PdAuAl2 (C2/m) by r2SCAN+rVV10 (remark: doubtful: it includes the strain energy of another functional's geometry) -> energy relative to the P-3m1 phase -110.9 meV/atom
TaPd12 (Im-3, no. 204) by r²SCAN -> lowest optical phonon frequency at Γ (imaginary shown as negative) 63.97 1/cm
RuIn3 (P42/mnm, no. 136), biaxial ε_∥ = +3%, (110) plane by rSCAN -> calculated band-gap energy 0.22 eV
YAl2Ga6 (P6/mmm, no. 191) by SevenNet-0 (machine-learned potential) -> elastic constant C44 8.48 GPa, Poisson's ratio (Voigt–Reuss–Hill average) 0.438, v_L (polycrystal) 3.571 km/s, transverse wave speed c_T in a polycrystalline solid 1.187 km/s, Debye temperature from elastic wave velocities 151.9 K
Mg3CuTi4N8 (P1, no. 1) by r²SCAN -> mass density 4.040 g/cm^3, mean nearest-neighbor separation 1.981 Å, unit cell dimension a 4.210 Å, lattice constant b 6.078 Å, unit-cell edge length c 7.068 Å, average of the 4 shortest interatomic distances from the Cu site 2.082 Å
AgCuHgGeTe4 (Ama2, no. 40) by N12 -> electronic density of states near the Fermi level (within about 0.4 eV) 0.422 states/eV per atom
Ca6TaSO7 (F-43m, no. 216) by GGA-PBEsol (remark: without LO-TO splitting) -> maximum zone-center phonon frequency (no LO-TO splitting) 554 1/cm
MoIrCo6 (P4/mmm) by PET-OMat-S (machine-learned potential) -> ΔE_f 0.05 eV per atom
antifluorite Mg2Ge (Fm-3m, no. 225), +2% axial strain along [001] at fixed cross-section by LDA -> photon energy at which the absorption coefficient reaches 10 μm⁻¹ 1.494 eV, optical reflectivity at a wavelength of 589 nm 53.09 %, n(589 nm) 5.966, extinction coefficient at 589 nm 1.532, n(193 nm) 0.391, extinction coefficient at 193 nm 2.052 [experiment: unstrained Mg2Ge (Fm-3m): refractive index 3.9 (at 550 nm, approximate value)]
Cd2BiPO6 (Cmc21, no. 36) by MACE-MPA-0 (machine-learned potential) (remark: without LO-TO splitting) -> maximum zone-center phonon frequency (no LO-TO splitting) 978 1/cm
SnTi3C2Se2 (P3m1) by LDA (remark: doubtful: it includes the strain energy of another functional's geometry) -> ΔE_f -0.71 eV per atom
TlNO2 (P3121, no. 152), biaxial ε_∥ = +2.4%, (0001) plane by SG4 -> atomic volume 16.8 Å^3/atom
NaInAs (C2/m, no. 12), biaxial ε_∥ = -1%, (001) plane by PET-MAD-S 1.6 (machine-learned potential) -> atomic volume 24.8 Å^3/atom
CaCrCoC2 (I-4m2, no. 119), 120° spin-spiral state by rVV10 (remark: doubtful) -> highest spin moment of any atom 0.170 μ_B
ZnHgSSe (P2/m, no. 10) by PET-OMAD-S (machine-learned potential) -> lowest optical phonon frequency at Γ (imaginary shown as negative) -112.3 1/cm
CaCu2Sn2 (C2/m, no. 12) by HSEsol+SOC -> electronic density of states near the Fermi level (within about 0.2 eV) 0.298 states/eV per atom
Sb4TeSe3Cl4 (P3m1, no. 156), biaxial ε_∥ = -2.4%, (0001) plane by TASK -> conduction-band effective mass 0.29 m₀
CaCdV2O7 (C2) by r²SCAN -> atomic volume 14.4 Å^3/atom
Ta3NbW2C3 (P3m1, no. 156), ordered, space group P3m1, 0% unlike pairs by r2SCAN+SOC -> calculated band-gap energy 0.00 eV
1T-HfS2, uniaxial strain ε = -2% along [0001] by HSE06+D3 -> calculated direct band gap 2.839 eV, hole eff. mass (directional harmonic avg.) 0.767 m₀, energy difference ΔE with respect to the unstrained lattice 1.039 meV/atom, σ (uniaxial, tension positive) -0.568 GPa
C6H12N2Te4 (P-1) by r2SCAN+rVV10 -> median ħω of optical transitions 4.127 eV
C5H5NTe3 (P-1, no. 2), ε_biax = +2.4% in the (001) plane, all other strains zero by r2SCAN+D3(BJ) -> energy difference ΔE with respect to the unstrained lattice 1.267 meV/atom, mean in-plane stress σ_∥ (positive = tensile) 0.457 GPa
CaMg2Hg3O6 (C2/m) by GGA-PBEsol -> ΔE_f -1.65 eV per atom
CrS (P63/mmc, no. 194), biaxial ε_∥ = -1.2%, (0001) plane by GGA-PBEsol -> ε_zz (z normal to the (0001) plane) 0.903 %
Nb3Mo2Cu2 (R3m) by GGA-PBEsol (remark: doubtful: the average over energy may be far from the value at the Fermi level itself, and can even change the other way) -> electronic density of states near the Fermi level (within about 0.2 eV) 1.128 states/eV per atom
BaNb2O6 (Pmma, no. 51), biaxial ε_∥ = +2.4%, (001) plane by r²SCAN (remark: doubtful: the result may have an error that comes from the set-up or the analysis) -> conduction-band effective mass 0.69 m₀
GaAlPSb (P-4m2, no. 115) by TASK -> hole eff. mass (directional harmonic avg.) 0.224 m₀
TaAs2 (C2/m, no. 12), uniaxial strain ε = +3% along [010] by r²SCAN -> energy difference ΔE with respect to the unstrained lattice 9.834 meV/atom, σ (uniaxial, tension positive) 5.793 GPa
CsMnC3N3 (Fm-3m, no. 225), -2.25% axial strain along [111] at fixed cross-section by GGA-PBEsol -> mean nearest-neighbor separation 1.559 Å, distance from nitrogen to the closest atom in its first coordination shell 1.184 Å, longest N bond length in the first coordination shell 1.184 Å
Sc3Zn4 (I4/mmm, no. 139) by HSE03 -> atomic volume 18.5 Å^3/atom
C28H12F4N4O2S2 (P-1, no. 2) by LDA -> calculated direct band gap 0.267 eV
purple plague (AuAl2) (Fm-3m, no. 225), ε_biax = +2% in the (111) plane, all other strains zero by HSEsol -> calculated band-gap energy 0.00 eV [experiment: unstrained AuAl2 (Fm-3m): band gap 0 eV (a metal, no gap)]